formula; case; functional; remark; result
C54 TiSi2(001) with 8.3 F atoms per nm², deposited at random and annealed; mean of 2 samples, 157 Å² surface cell, with a the shortest axis and c the longest; LAK + Boltzmann transport; "the same calculation in r2SCAN missed its lab check on pure metals; the bare face reconstructs in this cell"; "fraction of drift momentum lost in surface scattering, 1 - p (0 if specular) 0.574; Δρ·d per surface, thick-film limit, averaged over current directions 9.40 μΩ cm nm; thickness-normalized surface resistivity contribution, Δρ·t per surface, thick film, [100] current direction 10.28 μΩ cm nm; thickness-normalized surface resistivity contribution, Δρ·t per surface, thick film, [010] current direction 8.50 μΩ cm nm"
Si-terminated fluorite CoSi2(111) roughened by a compact island of about half a monolayer of its own atoms; cleavage plane chosen to leave the surface layer 0.77 Å above the adjacent (Co) layer, 147 Å² in-plane cell; PBEsol + Boltzmann transport; the same calculation in r2SCAN missed its lab check on pure metals; "fraction of drift momentum lost in surface scattering, 1 - p (0 if specular) 0.758; excess resistivity × film thickness per surface, thick-film limit 14.09 μΩ cm nm"
fcc Cu(110) with a p(1×1) O overlayer at 1 ML coverage; primitive in-plane cell; r2SCAN + Boltzmann transport; "this method missed its lab check; the layer's order was imposed; the layer has no moiré or disorder to scatter from"; "fraction of drift momentum lost in surface scattering, 1 - p (0 if specular) 0.254; Δρ·d per surface, thick-film limit, averaged over current directions 3.34 μΩ cm nm; thickness-normalized surface resistivity contribution, Δρ·t per surface, thick film, [1-10] current direction 3.16 μΩ cm nm; thickness-normalized surface resistivity contribution, Δρ·t per surface, thick film, [001] current direction 3.53 μΩ cm nm"
fcc Ir(100) with 4.2 Cl atoms per nm², deposited at random and annealed; mean of 2 samples, 118 Å² surface cell; PBEsol with spin–orbit coupling + Boltzmann transport; the same calculation in r2SCAN missed its lab check; "fraction of drift momentum lost in surface scattering, 1 - p (0 if specular) 0.709; excess resistivity × film thickness per surface, thick-film limit 5.45 μΩ cm nm"
MnP-type NiSi(010) with 7.9 C atoms/nm², randomly deposited and annealed; mean of 2 realizations, slab cross-section 114 Å²; LAK + Boltzmann transport; the same calculation in r2SCAN missed its lab check on pure metals; "fraction of drift momentum lost in surface scattering, 1 - p (0 if specular) 0.715; Δρ·d per surface, thick-film limit, averaged over current directions 15.55 μΩ cm nm; thickness-normalized surface resistivity contribution, Δρ·t per surface, thick film, [100] current direction 11.96 μΩ cm nm; thickness-normalized surface resistivity contribution, Δρ·t per surface, thick film, [001] current direction 19.15 μΩ cm nm"
CsCl-type RuAl(110) with an ordered adlayer of one H atom per primitive surface cell; primitive in-plane cell; PBEsol + Boltzmann transport; "the same calculation in r2SCAN missed its lab check on pure metals; the layer's order was imposed; the layer has no moiré or disorder to scatter from"; "fraction of drift momentum lost in surface scattering, 1 - p (0 if specular) 0.440; Δρ·d per surface, thick-film limit, averaged over current directions 4.79 μΩ cm nm; thickness-normalized surface resistivity contribution, Δρ·t per surface, thick film, [001] current direction 0.47 μΩ cm nm; thickness-normalized surface resistivity contribution, Δρ·t per surface, thick film, [1-10] current direction 9.11 μΩ cm nm"
Si-terminated MnP-type NiSi(001) under a thin melt-quenched Al2O3 layer; layer areal density 49 atoms nm⁻², mean over 2 realizations, cleaved with the outermost plane 0.59 Å above the underlying (Ni) plane, surface cell of 103 Å²; r2SCAN + Boltzmann transport; "this method missed its lab check on pure metals; a learned potential made the layer; the bare face reconstructs in this cell"; "fraction of drift momentum lost in surface scattering, 1 - p (0 if specular) 0.718; Δρ·d per surface, thick-film limit, averaged over current directions 12.69 μΩ cm nm; thickness-normalized surface resistivity contribution, Δρ·t per surface, thick film, [010] current direction 19.00 μΩ cm nm; thickness-normalized surface resistivity contribution, Δρ·t per surface, thick film, [100] current direction 6.47 μΩ cm nm"
O* on hcp Ru(0001), one adsorbate per cell; surface cell area 101 Å²; r2SCAN + Boltzmann transport; this method missed its lab check; "fraction of drift momentum lost in surface scattering, 1 - p (0 if specular) 0.430; excess resistivity × film thickness per surface, thick-film limit 3.07 μΩ cm nm; diffuse electron scattering cross section per defect 40.0 Å²; Δ(ρd) at 1 defect/nm², relative to the clean surface 2.86 μΩ cm nm"
fcc Rh(111) dosed at random with N to 8.0 atoms/nm² and then annealed; mean of 2 realizations, slab cross-section 100 Å²; PBEsol + Boltzmann transport; the same calculation in r2SCAN missed its lab check; "fraction of drift momentum lost in surface scattering, 1 - p (0 if specular) 0.808; excess resistivity × film thickness per surface, thick-film limit 4.22 μΩ cm nm"
body-centered cubic Mo(111) with one adsorbed Cl atom in each surface cell; surface cell area 155 Å²; r2SCAN + Boltzmann transport; this method missed its lab check; "fraction of drift momentum lost in surface scattering, 1 - p (0 if specular) 0.961; excess resistivity × film thickness per surface, thick-film limit 11.10 μΩ cm nm; diffuse electron scattering cross section per defect 0.7 Å²; Δ(ρd) at 1 defect/nm², relative to the clean surface 0.08 μΩ cm nm"
CsCl-type ScAl(110) with one F adatom per surface cell; surface cell area 128 Å²; LAK + Boltzmann transport; "the same calculation in r2SCAN missed its lab check on pure metals; the bare face reconstructs in this cell"; "fraction of drift momentum lost in surface scattering, 1 - p (0 if specular) 0.186; Δρ·d per surface, thick-film limit, averaged over current directions 7.17 μΩ cm nm; thickness-normalized surface resistivity contribution, Δρ·t per surface, thick film, [001] current direction 6.25 μΩ cm nm; thickness-normalized surface resistivity contribution, Δρ·t per surface, thick film, [1-10] current direction 8.06 μΩ cm nm; diffuse electron scattering cross section per defect 18.9 Å²; Δ(ρd) at 1 defect/nm², relative to the clean surface 7.28 μΩ cm nm"
L10 TiAl(111) with a flat, clean surface; primitive surface cell; r2SCAN + Boltzmann transport; this method missed its lab check on pure metals; "fraction of drift momentum lost in surface scattering, 1 - p (0 if specular) 0.831; Δρ·d per surface, thick-film limit, averaged over current directions 15.15 μΩ cm nm; thickness-normalized surface resistivity contribution, Δρ·t per surface, thick film, [1-10] current direction 12.28 μΩ cm nm; thickness-normalized surface resistivity contribution, Δρ·t per surface, thick film, [11-2] current direction 18.03 μΩ cm nm; complement of the specularity parameter, 1 - p, before structural relaxation (0 for specular scattering) 0.808; excess resistivity × film thickness per surface, thick-film limit, assuming completely diffuse surface scattering 18.24 μΩ cm nm"
Al-terminated Cmmm Al2Ti(001) with a flat, clean surface; primitive surface cell, with the a axis shorter than b; r2SCAN + Boltzmann transport; this method missed its lab check on pure metals; "fraction of drift momentum lost in surface scattering, 1 - p (0 if specular) 0.112; Δρ·d per surface, thick-film limit, averaged over current directions 2.97 μΩ cm nm; thickness-normalized surface resistivity contribution, Δρ·t per surface, thick film, [100] current direction 2.59 μΩ cm nm; thickness-normalized surface resistivity contribution, Δρ·t per surface, thick film, [010] current direction 3.35 μΩ cm nm; complement of the specularity parameter, 1 - p, before structural relaxation (0 for specular scattering) 0.097; excess resistivity × film thickness per surface, thick-film limit, assuming completely diffuse surface scattering 26.61 μΩ cm nm"
Al-terminated CsCl-type NiAl(100) with 6.9 N atoms per nm², deposited at random and annealed; mean of 2 realizations, slab cross-section 131 Å²; r2SCAN + Boltzmann transport; this method missed its lab check on pure metals; "fraction of drift momentum lost in surface scattering, 1 - p (0 if specular) 0.809; excess resistivity × film thickness per surface, thick-film limit 9.20 μΩ cm nm"
H adatom on fcc Al(111), one per surface cell; surface cell area 111 Å²; PBEsol + Boltzmann transport; the same calculation in r2SCAN missed its lab check; "fraction of drift momentum lost in surface scattering, 1 - p (0 if specular) 0.522; excess resistivity × film thickness per surface, thick-film limit 4.66 μΩ cm nm; diffuse electron scattering cross section per defect 3.6 Å²; Δ(ρd) at 1 defect/nm², relative to the clean surface 0.32 μΩ cm nm"
Al-terminated θ-CuAl2(110) under a graphene monolayer; cut with its top layer 1.35 Å above the next (Al) layer, termination variant 1, 163 Å² surface cell; PBEsol + Boltzmann transport; the same calculation in r2SCAN missed its lab check on pure metals; "fraction of drift momentum lost in surface scattering, 1 - p (0 if specular) 0.373; Δρ·d per surface, thick-film limit, averaged over current directions 4.66 μΩ cm nm; thickness-normalized surface resistivity contribution, Δρ·t per surface, thick film, [001] current direction 3.83 μΩ cm nm; thickness-normalized surface resistivity contribution, Δρ·t per surface, thick film, [1-10] current direction 5.50 μΩ cm nm"
bcc W(100) with 16.2 × 10¹⁴ atoms/cm² of randomly deposited O after a post-deposition anneal; mean of 2 realizations, slab cross-section 161 Å²; PBEsol with spin–orbit coupling + Boltzmann transport; "the same calculation in r2SCAN missed its lab check; the bare face reconstructs in this cell"; "fraction of drift momentum lost in surface scattering, 1 - p (0 if specular) 0.674; excess resistivity × film thickness per surface, thick-film limit 13.62 μΩ cm nm"
(111) surface of L1_2 Al3Zr with one C adatom per cell; surface cell area 116 Å²; PBEsol + Boltzmann transport; "the same calculation in r2SCAN missed its lab check on pure metals; a wider cell would probably scatter more"; "fraction of drift momentum lost in surface scattering, 1 - p (0 if specular) 0.636; excess resistivity × film thickness per surface, thick-film limit 10.95 μΩ cm nm; diffuse electron scattering cross section per defect 14.1 Å²; Δ(ρd) at 1 defect/nm², relative to the clean surface 2.43 μΩ cm nm"
single Cl adatom per surface supercell on Al-terminated θ-phase CuAl2(001); surface cell area 144 Å²; PBEsol + Boltzmann transport; the same calculation in r2SCAN missed its lab check on pure metals; "fraction of drift momentum lost in surface scattering, 1 - p (0 if specular) 0.266; excess resistivity × film thickness per surface, thick-film limit 5.04 μΩ cm nm; diffuse electron scattering cross section per defect 13.4 Å²; Δ(ρd) at 1 defect/nm², relative to the clean surface 2.55 μΩ cm nm"
atomic carbon on cubic fluorite AuAl2(110) at a coverage of one adatom per cell; surface cell area 153 Å²; PBEsol with spin–orbit coupling + Boltzmann transport; "the same calculation in r2SCAN missed its lab check on pure metals; the bare face reconstructs in this cell"; "fraction of drift momentum lost in surface scattering, 1 - p (0 if specular) 0.737; Δρ·d per surface, thick-film limit, averaged over current directions 14.69 μΩ cm nm; thickness-normalized surface resistivity contribution, Δρ·t per surface, thick film, [1-10] current direction 16.57 μΩ cm nm; thickness-normalized surface resistivity contribution, Δρ·t per surface, thick film, [001] current direction 12.81 μΩ cm nm; diffuse electron scattering cross section per defect 71.4 Å²; Δ(ρd) at 1 defect/nm², relative to the clean surface 14.23 μΩ cm nm"
adatom-roughened PtSi(010) (MnP prototype, host atoms on random lattice sites, θ = 0.5 ML); mean of 2 realizations, slab cross-section 134 Å²; LAK + Boltzmann transport; the same calculation in r2SCAN missed its lab check on pure metals; "fraction of drift momentum lost in surface scattering, 1 - p (0 if specular) 0.856; Δρ·d per surface, thick-film limit, averaged over current directions 24.53 μΩ cm nm; thickness-normalized surface resistivity contribution, Δρ·t per surface, thick film, [100] current direction 23.79 μΩ cm nm; thickness-normalized surface resistivity contribution, Δρ·t per surface, thick film, [001] current direction 25.28 μΩ cm nm"
hcp Ru(0001) under a monolayer of hexagonal BN; surface cell area 101 Å²; LAK + Boltzmann transport; the same calculation in r2SCAN missed its lab check; "fraction of drift momentum lost in surface scattering, 1 - p (0 if specular) 0.039; excess resistivity × film thickness per surface, thick-film limit 0.28 μΩ cm nm"
P-3m1 Pt2Al3(01-12) roughened by a half-monolayer strip of its own atoms between two straight steps; steps about 17.9 Å apart, 151 Å² surface cell; LAK + Boltzmann transport; the same calculation in r2SCAN missed its lab check on pure metals; "fraction of drift momentum lost in surface scattering, 1 - p (0 if specular) 0.573; Δρ·d per surface, thick-film limit, averaged over current directions 16.69 μΩ cm nm; per-surface coefficient of the 1/thickness term in thick-film resistivity along [2-1-10], parallel to the step edges 2.86 μΩ cm nm; Δρ_⊥·t per surface in the large-thickness limit (current across the steps, along [01-1-1]) 30.57 μΩ cm nm"
Si-terminated fluorite NiSi2(111) roughened by 0.5 monolayer of its own atoms on random lattice sites; 2-sample average, termination cut with the top plane 0.78 Å above the next (Ni) plane, 151 Å² surface supercell; PBEsol + Boltzmann transport; the same calculation in r2SCAN missed its lab check on pure metals; "fraction of drift momentum lost in surface scattering, 1 - p (0 if specular) 0.720; excess resistivity × film thickness per surface, thick-film limit 20.39 μΩ cm nm"